With DFT-r2SCAN, we obtain for SrPbLaF₇ (space group Imm2, #44) a crystallographic density D_x of 6.28 g/cc and a cohesive energy E_c of 5.27 eV atom⁻¹.
Calculations on Ba2H2ICl (space group P4mm) with r2SCAN+rVV10 yield a crystallographic density D_x of 4.56 g/cc, an energy relative to competing phases of 29 meV per atom and a cohesive energy E_c of 3.63 eV atom⁻¹.
Calculations on NaCa₃SbO₆ (space group C2, #5) with DFT-r2SCAN yield a crystallographic density D_x of 3.93 g/cc, an energy relative to competing phases of 125 meV per atom and a cohesive energy E_c of 4.93 eV atom⁻¹.
With DFT-r2SCAN, we obtain for Ca₄BN₃H₂ (space group R3̄m, #166) a crystallographic density D_x of 2.28 g/cc, an energy relative to competing phases of 53 meV per atom and a cohesive energy E_c of 4.41 eV atom⁻¹.
With DFT-r2SCAN, we obtain for Cu₄TiTe₄ (space group P4̄3m, #215) a crystallographic density D_x of 6.30 g/cc, an energy relative to competing phases of 13 meV per atom and a cohesive energy E_c of 3.60 eV atom⁻¹.
Calculations on AcAl₂Si₂ (space group P3̄m1, #164) with DFT-PBEsol yield a crystallographic density D_x of 4.99 g/cc and a DOS(E_F) of 0.36 per eV per atom.
Calculations on Tl₆O₂Se (space group P31m, #157) with r2SCAN+rVV10 yield a crystallographic density D_x of 9.64 g/cc, an energy relative to competing phases of 38 meV per atom and a cohesive energy E_c of 3.06 eV atom⁻¹.
Calculations on NaW₂O₆ (space group I4/mmm, #139) with DFT-PBEsol yield a crystallographic density D_x of 7.20 g/cc and a DOS(E_F) of 0.15 per eV per atom.
Calculations on RhTeI (space group C2/m) with r2SCAN+rVV10 yield a crystallographic density D_x of 7.09 g/cc, an energy relative to competing phases of -12 meV per atom and a cohesive energy E_c of 3.68 eV atom⁻¹.
Calculations on ZnAu₂SiO₄ (space group P4₂/nnm, #134) with DFT-r2SCAN yield a crystallographic density D_x of 8.19 g/cc, an energy relative to competing phases of 110 meV per atom and a cohesive energy E_c of 4.52 eV atom⁻¹.
With r2SCAN+rVV10, we obtain for TaC₂O₄ (space group Cm, #8) a crystallographic density D_x of 4.39 g/cc, an energy relative to competing phases of 287 meV per atom and a cohesive energy E_c of 6.75 eV atom⁻¹.
Calculations on Li₂NiO₃ (space group C2/m, #12) with r2SCAN+U yield a crystallographic density D_x of 4.24 g/cc and an energy relative to competing phases of -43 meV per atom.
Calculations on LiCu5I6 (space group P3m1) with r2SCAN+D4 yield a crystallographic density D_x of 5.52 g/cc and an energy relative to competing phases of 35 meV per atom.
With r2SCAN+rVV10, we obtain for NaTi₂S₄ (space group P2/m, #10) a crystallographic density D_x of 2.96 g/cc, a cohesive energy E_c of 4.92 eV atom⁻¹ and a DOS(E_F) of 0.447 per eV per atom.
With r2SCAN+rVV10, we obtain for Pb₃InSe₃Cl (space group R3m, #160) a crystallographic density D_x of 7.05 g/cc, an energy relative to competing phases of 50 meV per atom and a cohesive energy E_c of 3.40 eV atom⁻¹.
Calculations on ZnGeCl (space group P3̄m1, #164) with r2SCAN+rVV10 yield a crystallographic density D_x of 4.16 g/cc and a cohesive energy E_c of 2.96 eV atom⁻¹.
Calculations on PbIn₃F₅ (space group R32, #155) with optB86b-vdW yield a crystallographic density D_x of 6.73 g/cc.
Calculations on PbO (space group P21/m) with r2SCAN+rVV10 yield a crystallographic density D_x of 9.56 g/cc, an energy relative to competing phases of 13 meV per atom and a cohesive energy E_c of 4.23 eV atom⁻¹. In experiments on PbO (phase not stated), the density is 9.3 g/cm³ and the cohesive energy is 661.5 kJ/mol, or 3.428 eV per atom (298 K).
Calculations on ScGaO₃ (space group C2/m, #12) with DFT-r2SCAN yield a crystallographic density D_x of 4.59 g/cc, an energy relative to competing phases of 0 meV per atom and a cohesive energy E_c of 6.05 eV atom⁻¹.
Calculations on Li₂B₃N₃I₂ (space group P321, #150) with rev-vdW-DF2 yield a crystallographic density D_x of 3.17 g/cc and an energy relative to competing phases of 29 meV per atom.
With DFT-r2SCAN, we obtain for CsPb₂Nb₃O₁₀ (space group P4/mmm, #123) a crystallographic density D_x of 6.77 g/cc, an energy relative to competing phases of 8 meV per atom and a cohesive energy E_c of 5.87 eV atom⁻¹.
With DFT-r2SCAN, we obtain for Mg₇H₁₂F₂ (space group Cm, #8) a crystallographic density D_x of 1.14 g/cc, an energy relative to competing phases of 60 meV per atom and a cohesive energy E_c of 2.70 eV atom⁻¹.
Calculations on Sr3O(O2)2 (space group C2/m) with DFT-r2SCAN yield a crystallographic density D_x of 4.73 g/cc and an energy relative to competing phases of 29 meV per atom.
With DFT-r2SCAN, we obtain for Li₂HfF₆ (space group P3̄1m, #162) a crystallographic density D_x of 5.20 g/cc, an energy relative to competing phases of -15 meV per atom and a cohesive energy E_c of 5.36 eV atom⁻¹.